First-principles data

| Crystal | Symmetry | Case | Functional | Remark | Result |
|---|---|---|---|---|---|
| bilayer model 2 of a-SiO2 on top of a-InGaZnO4 | - | O atom (bonded to 2 Ga at 1.88 to 1.89 Å, 1 Zn at 2.04 Å and 1 In at 2.21 Å; 2.6 Å from the defect's centre; 2.2 Å into the amorphous InGaZnO4 from the interface) at an O vacancy with added F (charge +1; 4.0 Å into the amorphous InGaZnO4 from the interface) in a stack | r2SCAN ΔSCF on HSE06 geometries | atoms' shifts narrowly missed their lab check; one small model of the interface; includes a wider rearrangement of the stack; atoms move off their sites | core-level O 1s binding-energy shift (relative to the same atom without the defect) 1.00 eV |
| amorphous In-Ga oxide (In:Ga = 3:1) | - | O atom (of a hydroxyl; neighbours Ga at 1.95 Å (which has 3 O), In at 2.16 Å (5 O); H at 1.015 Å; 1.02 Å from the defect) at interstitial H (charge -1; as a hydroxyl; nearest metals Ga at 2.3 Å, In at 2.4 Å, Ga at 2.6 Å, In at 2.6 Å and In at 3.4 Å) | r2SCAN ΔSCF | a learned potential made the glass; it may ionize in a larger cell; metals trap two of the electrons, and in HSE06 such forms are almost never as stable as charge +1; without the cell's charged background, about 0.2 eV higher per unit of positive charge | core-level O 1s binding-energy shift (relative to its element's mean in the defect-free film) 0.39 eV |
| a-InGaZnO4 (cooling rate 270 K/ps) | - | O atom (of a hydroxyl; neighbours Ga at 1.85 Å (which has 4 O), Zn at 2.00 Å (4 O); H at 0.974 Å; 0.97 Å from the defect) at interstitial H (charge +1; as a hydroxyl; nearest metals Ga at 2.4 Å, Zn at 2.5 Å, Ga at 3.2 Å, Ga at 3.3 Å and In at 3.4 Å) | r2SCAN ΔSCF | a learned potential made the glass; without the cell's charged background, about 0.2 eV higher per unit of positive charge | core-level O 1s binding-energy shift (relative to its element's mean in the defect-free film) 2.08 eV |
| La-doped HfO2/SiO2/Si(001) | - | O atom (bonded to 2 Si at 1.64 to 1.65 Å with an angle of 144°; 2.0 Å from the defect's centre; 0.1 Å into the Si from the Si/SiO2 interface at the channel's upper face) at a Si dangling bond (backed by two Si and one O) with added F (charge 0; 0.1 Å into the amorphous SiO2 from the Si/SiO2 interface at the channel's upper face) in a stack | PBEsol ΔSCF on HSE06 geometries | atoms' shifts narrowly missed their lab check; one small model of the interface; includes this model's interface dipole | core-level O 1s binding-energy shift (relative to the mean line inside the amorphous SiO2 on the channel's upper face without the defect) -0.95 eV; initial-state part of the O 1s shift (relative to the mean line inside the amorphous SiO2 on the channel's upper face without the defect) 0.10 eV; final-state (screening) part of the O 1s shift (relative to the mean line inside the amorphous SiO2 on the channel's upper face without the defect) -1.05 eV |
| amorphous Ga-Zn-O with Ga:Zn = 1:5 | - | O atom (neighbours Ga at 1.84 Å (which has 4 O), Zn at 1.93 Å (4 O), Zn at 2.03 Å (5 O), Zn at 2.04 Å (4 O); 3.05 Å from the defect) at interstitial H (charge -1; as H on metal; nearest metals Zn at 1.7 Å, Zn at 1.8 Å, Zn at 2.9 Å, Zn at 3.0 Å and Ga at 3.1 Å) | r2SCAN ΔSCF | not checked against measurements; a learned potential made the glass; usually not the lowest form at this charge; without the cell's charged background, about 0.2 eV higher per unit of positive charge | core-level O 1s binding-energy shift (relative to its element's mean in the defect-free film) 0.15 eV |
| pristine (001) facet of m-HfO2 | - | O atom (bonded to H and C, and to Hf of the surface; donating an H bond to O) of intact adsorbed iPrOH, coverage 0.95 per nm² | r2SCAN ΔSCF on r2SCAN+rVV10 geometries | not checked against measurements; the surface is metastable, as it has a lower form; at best metastable, as a reacted form is lower; a bond of the surface opens | core-level O 1s binding-energy shift (relative to O bonded to H and C in gaseous iPrOH) 0.36 eV; initial-state part of the O 1s shift (relative to O bonded to H and C in gaseous iPrOH) 2.54 eV; final-state (screening) part of the O 1s shift (relative to O bonded to H and C in gaseous iPrOH) -2.18 eV |
| amorphous In-Zn-O with In:Zn = 2:1 | - | O atom (neighbours In at 2.10 Å (which has 5 O), In at 2.11 Å (3 O), In at 2.29 Å (6 O); 2.41 Å from the defect) at an O vacancy (charge 0; the missing O was bonded to 4 In; nearest metals In at 1.7 Å, In at 2.4 Å, In at 2.5 Å, In at 2.8 Å and Zn at 3.7 Å) | r2SCAN ΔSCF | not checked against measurements; a learned potential made the glass; includes a lasting rearrangement of the glass | core-level O 1s binding-energy shift (relative to its element's mean in the defect-free film) -0.50 eV |
| amorphous mixed oxide of indium, gallium and zinc in the atomic proportions 1:1:2 | - | O atom (neighbours Ga at 1.77 Å (which has 4 O), Zn at 1.92 Å (3 O), Zn at 2.01 Å (3 O); 2.58 Å from the defect) at interstitial H (charge -1; as H on metal; nearest metals Zn at 1.7 Å, Zn at 1.8 Å, Zn at 2.8 Å, Zn at 3.0 Å and In at 3.0 Å) | r2SCAN ΔSCF | not checked against measurements; a learned potential made the glass; usually not the lowest form at this charge; without the cell's charged background, about 0.2 eV higher per unit of positive charge | core-level O 1s binding-energy shift (relative to its element's mean in the defect-free film) -0.90 eV |
| adsorbate-free Ru(0001) | - | O atom (bonded to C, and to Ru of the surface) of intact adsorbed Ru(acac)3, coverage 0.63 per nm² | r2SCAN ΔSCF on r2SCAN+rVV10 geometries | not checked against measurements; partly dissociated, with a bond stretched by over 18% | core-level O 1s binding-energy shift (relative to O bonded to 2 H in gaseous H2O, after adding the adsorbate-free surface's work function) -4.26 eV; initial-state part of the O 1s shift (relative to O bonded to 2 H in gaseous H2O, after adding the adsorbate-free surface's work function) 1.02 eV; final-state (screening) part of the O 1s shift (relative to O bonded to 2 H in gaseous H2O, after adding the adsorbate-free surface's work function) -5.28 eV |
| amorphous mixed oxide of indium, gallium and zinc in the atomic proportions 2:1:2 | - | O atom (neighbours Ga at 1.93 Å (which has 3 O), In at 2.06 Å (5 O), In at 2.08 Å (4 O); 2.99 Å from the defect) at an O vacancy (charge 0; the missing O was bonded to 1 In, 1 Ga and 1 Zn; nearest metals Ga at 1.7 Å, Zn at 1.8 Å, Zn at 2.6 Å, In at 2.9 Å and Ga at 3.7 Å) | LAK ΔSCF on r2SCAN geometries | not checked against measurements; a learned potential made the glass | core-level O 1s binding-energy shift (relative to its element's mean in the defect-free film) -0.05 eV |
| amorphous In-Ga-Zn oxide (In:Ga:Zn = 3:1:1) | - | O atom (of a hydroxyl; neighbours Ga at 1.90 Å (which has 4 O), In at 2.25 Å (6 O); H at 0.979 Å; 0.98 Å from the defect) at interstitial H (charge -1; as a hydroxyl; nearest metals Ga at 2.5 Å, In at 2.6 Å, In at 2.6 Å, Ga at 2.6 Å and In at 3.1 Å) | r2SCAN ΔSCF | a learned potential made the glass; metals trap two of the electrons, and in HSE06 such forms are almost never as stable as charge +1; without the cell's charged background, about 0.2 eV higher per unit of positive charge | core-level O 1s binding-energy shift (relative to its element's mean in the defect-free film) 2.25 eV |
| Ga2O3 with an amorphous structure | - | O atom (of a hydroxyl; neighbours Ga at 1.90 Å (which has 5 O), Ga at 2.10 Å (6 O); H at 0.973 Å; 0.97 Å from the defect) at interstitial H (charge +1; as a hydroxyl; nearest metals Ga at 2.3 Å, Ga at 2.6 Å, Ga at 2.7 Å, Ga at 2.7 Å and Ga at 2.9 Å) | LAK ΔSCF on r2SCAN geometries | a learned potential made the glass; without the cell's charged background, about 0.2 eV higher per unit of positive charge | core-level O 1s binding-energy shift (relative to its element's mean in the defect-free film) 1.45 eV |
| clean anatase TiO2(101) | - | O atom (bonded to C, and to Ti of the surface) of intact adsorbed CF3COOH, coverage 0.86 per nm² | HSE06 ΔSCF on r2SCAN+rVV10 geometries | not checked against measurements | core-level O 1s binding-energy shift (relative to O bonded to C in gaseous CF3COOH) -1.18 eV |
| SiO2 on Si0.75Ge0.25(110) strained to Si | - | O atom (bonded to 1 P at 1.61 Å and 1 Si at 1.63 Å with an angle of 152°; bonded to the added P; 1.8 Å into the amorphous SiO2 from the interface) at a Si dangling bond (backed by two O and one Si) with P in place of the Si (charge 0; 1.5 Å into the amorphous SiO2 from the interface) in a stack | r2SCAN ΔSCF on HSE06 geometries | atoms' shifts narrowly missed their lab check; one small model of the interface | core-level O 1s binding-energy shift (relative to the same atom without the defect) 0.14 eV |
| cubic Y2O3 | Ia-3 | Si on Y's site next to Si on Y's site, charge +2, on the Y site with 6 O at 2.25 to 2.33 Å, atom: O with 1 Si at 1.69 Å and 3 Y at 2.43 to 2.54 Å, 1.7 Å from the defect | HSE06 ΔSCF on r2SCAN geometries | such values missed their lab check | core-level O 1s binding-energy shift (relative to the perfect crystal) 1.68 eV |
| amorphous In-Zn-O with In:Zn = 1:3 | - | O atom (neighbours Zn at 1.91 Å (which has 4 O), Zn at 1.94 Å (3 O), Zn at 2.00 Å (3 O), In at 2.16 Å (5 O); 2.59 Å from the defect) at an O vacancy holding one H (charge +1; as H on metal; the missing O was bonded to 1 In and 3 Zn; nearest metals Zn at 2.0 Å, Zn at 2.1 Å, In at 2.4 Å, Zn at 2.8 Å and Zn at 3.4 Å) | r2SCAN ΔSCF | not checked against measurements; a learned potential made the glass; without the cell's charged background, about 0.2 eV higher per unit of positive charge | core-level O 1s binding-energy shift (relative to its element's mean in the defect-free film) 0.31 eV |
| amorphous In-Zn-O with In:Zn = 1:1 | - | O atom (of a hydroxyl; neighbours In at 2.08 Å (which has 5 O), In at 2.32 Å (6 O), In at 2.39 Å (6 O); H at 1.013 Å; 1.01 Å from the defect) at interstitial H (charge +1; as a hydroxyl; nearest metals Zn at 2.5 Å, In at 2.6 Å, In at 2.6 Å, In at 2.7 Å and In at 3.1 Å) | LAK ΔSCF on r2SCAN geometries | a learned potential made the glass; includes a lasting rearrangement of the glass; without the cell's charged background, about 0.2 eV higher per unit of positive charge | core-level O 1s binding-energy shift (relative to its element's mean in the defect-free film) 1.46 eV |
| amorphous mixed oxide of indium, gallium and zinc in the atomic proportions 3:2:1 | - | O atom (neighbours Ga at 1.81 Å (which has 4 O), Ga at 1.88 Å (5 O), In at 2.10 Å (6 O); 3.44 Å from the defect) at an O vacancy (charge 0; the missing O was bonded to 3 In and 1 Ga; nearest metals In at 1.9 Å, In at 2.1 Å, In at 2.4 Å, Ga at 2.4 Å and Ga at 3.7 Å) | HSE06 ΔSCF on r2SCAN geometries | not checked against measurements; a learned potential made the glass; it may ionize in a larger cell | core-level O 1s binding-energy shift (relative to its element's mean in the defect-free film) -0.83 eV |
| hydroxyl-terminated hexagonal La2O3(0001) with a surface OH density of 10.0 nm⁻² | - | O atom (in C4H10AlO; bonded to C and Al, and to La of the surface; accepting 2 H bonds from O) of the adsorbed product of the step O-H* + AlMe2(OiPr) → O-AlMe(OiPr)* + CH4, coverage 0.83 per nm² | r2SCAN ΔSCF on r2SCAN+rVV10 geometries | its lab check passed, but had no case like this; one of several forms of this termination; the surface is metastable, as it has a lower form; the substrate's O line converged slowly; the product may have lower forms; a little less sure, as it converged slowly | core-level O 1s binding-energy shift (relative to the substrate's own line) 2.95 eV; final-state (screening) part of the O 1s shift (relative to the substrate's own line) 1.45 eV |
| amorphous mixed oxide of indium, gallium and zinc in the atomic proportions 1:3:6 | - | O atom (neighbours Zn at 1.91 Å (which has 4 O), In at 2.09 Å (5 O), In at 2.10 Å (5 O); 1.72 Å from the defect) at an O vacancy (charge +2; the missing O was bonded to 3 In and 1 Zn; nearest metals Zn at 2.4 Å, In at 2.4 Å, In at 2.5 Å, In at 2.7 Å and In at 2.9 Å) | LAK ΔSCF on r2SCAN geometries | not checked against measurements; a learned potential made the glass; includes a lasting rearrangement of the glass; without the cell's charged background, about 0.2 eV higher per unit of positive charge | core-level O 1s binding-energy shift (relative to its element's mean in the defect-free film) -0.46 eV |
| amorphous Ga-Zn-O with Ga:Zn = 2:1 | - | O atom (of a hydroxyl; neighbours Ga at 1.94 Å (which has 3 O), Zn at 2.10 Å (4 O), Zn at 2.12 Å (4 O); H at 0.971 Å; 0.97 Å from the defect) at interstitial H (charge -1; as a hydroxyl; nearest metals Ga at 2.4 Å, Zn at 2.5 Å, Ga at 2.7 Å, Zn at 2.8 Å and Ga at 2.9 Å) | LAK ΔSCF on r2SCAN geometries | a learned potential made the glass; metals trap two of the electrons; includes a lasting rearrangement of the glass; without the cell's charged background, about 0.2 eV higher per unit of positive charge | core-level O 1s binding-energy shift (relative to its element's mean in the defect-free film) 1.38 eV |
| amorphous mixed oxide of indium, gallium and zinc in the atomic proportions 2:1:1 | - | O atom (neighbours Ga at 1.88 Å (which has 4 O), Ga at 2.01 Å (4 O), Zn at 2.07 Å (4 O), In at 2.24 Å (5 O); 2.52 Å from the defect) at an O vacancy (charge +2; the missing O was bonded to 2 Ga and 1 Zn; nearest metals Ga at 1.8 Å, Zn at 1.9 Å, Ga at 2.7 Å, Ga at 2.7 Å and Ga at 3.4 Å) | r2SCAN ΔSCF | not checked against measurements; a learned potential made the glass; without the cell's charged background, about 0.2 eV higher per unit of positive charge | core-level O 1s binding-energy shift (relative to its element's mean in the defect-free film) 1.08 eV |
| silanol-terminated SiO2 (α-cristobalite, (101) face) with 4.9 single ≡Si–OH sites per nm² | - | O atom (in a molecule with no bond to the surface; bonded to C and Si; accepting an H bond from O; one of 3 alike) of intact adsorbed Si(nPr)(OMe)3, coverage 0.61 per nm² | PBEsol ΔSCF on r2SCAN+rVV10 geometries | not checked against measurements | core-level O 1s binding-energy shift (relative to O bonded to C and Si in gaseous Si(nPr)(OMe)3) 0.71 eV |
| corundum (Al2O3) | - | lanthanum at the aluminum position next to silicon at the aluminum position, charge -1, atom: O with 1 Si at 1.69 Å, 2 Al at 1.87 to 2.01 Å and 1 La at 2.42 Å, 1.7 Å from the defect | PBEsol ΔSCF on r2SCAN geometries | such values missed their lab check | core-level O 1s binding-energy shift (relative to the perfect crystal) -0.05 eV |
| amorphous mixed oxide of indium, gallium and zinc in the atomic proportions 5:1:6 | - | O atom (of a hydroxyl; neighbours In at 2.14 Å (which has 5 O), In at 2.18 Å (6 O), In at 2.59 Å (6 O); H at 1.003 Å; 1.0 Å from the defect) at interstitial H (charge -1; as a hydroxyl; nearest metals In at 2.6 Å, In at 2.6 Å, In at 2.6 Å, Ga at 2.7 Å and Zn at 2.9 Å) | r2SCAN ΔSCF | a learned potential made the glass; it may ionize in a larger cell; metals trap two of the electrons, and in HSE06 such forms are almost never as stable as charge +1; includes a lasting rearrangement of the glass; without the cell's charged background, about 0.2 eV higher per unit of positive charge | core-level O 1s binding-energy shift (relative to its element's mean in the defect-free film) 1.18 eV |
| a-Al2O3/(-201) β-Ga2O3 heterostructure | - | O atom (bonded to 2 Al at 1.76 to 1.86 Å and 1 Ga at 2.12 Å; 2.5 Å from the defect's centre; 1.2 Å into the amorphous Al2O3 from the interface) at interstitial H (charge -1; 1.1 Å into the amorphous Al2O3 from the interface) in a stack | r2SCAN ΔSCF on HSE06 geometries | atoms' shifts narrowly missed their lab check; one small model of the interface; the glass has partly ordered | core-level O 1s binding-energy shift (relative to the same atom without the defect) -0.93 eV |
| OH- and H-passivated Ge(100)-2×1 (one of each per dimer, OH lining one side of the row and H the other) | - | O atom (in HO4Ru; bonded to Ru) of reacted RuO4 (turned into HO4Ru (with H from the slab, on Ge)), coverage 0.78 per nm² | HSE06 ΔSCF on r2SCAN+rVV10 geometries | not checked against measurements; other products may be lower; less sure, as electrons probably drifted into a level that the hole pulls down | core-level O 1s binding-energy shift (relative to O bonded to Ru in gaseous RuO4) -4.23 eV |
| amorphous mixed oxide of indium, gallium and zinc in the atomic proportions 4:1:1 | - | O atom (of those within 4 Å) whose 1s level changes most at an O vacancy holding one H (charge +1) | LAK ΔSCF on r2SCAN geometries | not checked against measurements; a learned potential made the glass; without the cell's charged background, about 0.2 eV higher per unit of positive charge; some sites include a lasting rearrangement of the glass | core-level O 1s binding-energy shift (relative to its element's mean in the defect-free film, mean over the 4 sites where it's bonded to 4 In) 0.18 eV |
| amorphous mixed oxide of indium, gallium and zinc in the atomic proportions 2:3:1 | - | O atom (neighbours Ga at 1.83 Å (which has 4 O), In at 2.12 Å (4 O), In at 2.13 Å (4 O); 2.69 Å from the defect) at an O vacancy (charge 0; the missing O was bonded to 3 In; nearest metals In at 1.4 Å, In at 2.1 Å, In at 2.2 Å, Ga at 3.1 Å and Zn at 3.3 Å) | LAK ΔSCF on r2SCAN geometries | not checked against measurements; a learned potential made the glass | core-level O 1s binding-energy shift (relative to its element's mean in the defect-free film) -0.13 eV |
| SiO2 on the basal planes of 4H-SiC | - | O atom (bonded to 2 Si at 1.63 to 1.66 Å with an angle of 164°; 3.5 Å from the defect's centre; 1.0 Å into the amorphous SiO2 from the interface at the Si face (0001) of 4H-SiC) at an O vacancy with added F (charge 0; spin moment 1 μB; 1.0 Å into the amorphous SiO2 from the interface at the Si face (0001) of 4H-SiC) in a stack | HSE06 ΔSCF | atoms' shifts narrowly missed their lab check; one small model of the interface; the mean of any spin-split line | core-level O 1s binding-energy shift (relative to the mean line inside the amorphous SiO2 without the defect) -0.47 eV |
| W(110)/amorphous SiO2/W(110) with an excess of 1.8 O atoms nm⁻² | - | O atom (bonded to 1 Si at 1.60 Å and 1 La at 2.20 Å with an angle of 137°; bonded to the added La; 4.5 Å into the amorphous SiO2 from the electrode's outer plane) at La on Si's site (3.0 Å into the amorphous SiO2 from the electrode's outer plane) in a stack | r2SCAN ΔSCF | atoms' shifts narrowly missed their lab check; one small model of the interface; the stack has a lower, rebuilt form; includes a wider rearrangement of the stack; atoms move off their sites | core-level O 1s binding-energy shift (relative to the same atom without the defect) -2.06 eV |
| ordered Hf0.5Zr0.5O2 | Pc | aluminum at the zirconium position next to yttrium at the zirconium position, polar orthorhombic phase, Hf and Zr in alternate (001) planes, charge 0, atom: O with 1 O at 1.50 Å, 1 Al at 1.88 Å and 1 Hf at 2.31 Å, 1.9 Å from the defect | r2SCAN ΔSCF | such values missed their lab check; less sure, as charge may have moved towards the hole | core-level O 1s binding-energy shift (relative to the same site in the perfect crystal) 2.82 eV; core-level O 1s binding-energy shift (relative to the mean over O's sites in the perfect crystal) 2.60 eV; final-state (screening) part of the O 1s shift (relative to the same site in the perfect crystal) 0.26 eV |